a fit to the RPA's screening (on r²SCAN's bands) gives ordered Mg0.8Hg0.2S (I-4, no. 82) an inverse range of the screening of 1.20 Å⁻¹. r²SCAN gives the (010) surface of LaGaOS2 (Pbcm) a surface energy of 0.7 J/m². HSE06 predicts that Ca(NH2)2 (P2_1/c, no. 14) has a computed band gap of 4.2 eV. r²SCAN gives Hf5MoN6 (C2/m, no. 12) a magnetic moment of 0.0 μB per atom. r²SCAN gives Rb12O5F2 (C2/m, no. 12) a formation energy of -1.4 eV per atom. r²SCAN gives FeNi7 (P4/mmm, no. 123) a density of 9.08 g/cm³, an energy above competing phases of 12 meV/atom, a cohesive energy of 4.71 eV/atom and a states at Fermi level of 1.02 per eV per atom. r²SCAN predicts that pyrite-type MgSe2 (Pa-3, no. 205) has a volume of 22 Å³ per atom. r²SCAN gives the (31-2) surface of Ta2Al3 (C2/m) a work function of 4.3 eV. r²SCAN predicts that D019 ZrNi3 (P63/mmc) has a bulk modulus of 188 GPa. r²SCAN+rVV10 predicts that ZnAlGeAs3 (Cm, no. 8) has a magnetic moment of 0.0 μB per atom. r²SCAN+rVV10 predicts that ScSbTe3 (Pnma, no. 62) has a density of 5.60 g/cm³, an energy above competing phases of 23 meV/atom and a cohesive energy of 3.64 eV/atom. r²SCAN+rVV10 predicts that the CdSiP2(103) surface (I-42d, no. 122) has a surface energy of 1.1 J/m².